Calculations on an isolated sheet of Bi₂S₃ (on the lattice of Bi2Se3) with HSE06@PBE yield a theoretical lowest direct band-gap energy E_dir of 1.983 eV.
With PET-OMat-S (machine-learned potential), we obtain for ordered In₀.₅Ga₀.₅N (P3m1, No. 156) a min. optical phonon freq. at Γ (imag. as negative) of 111.1 cm⁻¹.